WRuAl$_{2}$ (I4/mmm, tetragonal), with the lattice vectors of WRuNi$_{2}$; r²SCAN; in-plane ρ$_{0}$ × λ (⊥ c): 6.111 10⁻¹⁶ Ω m²; ρλ along the c-axis: 6.944 10⁻¹⁶ Ω m²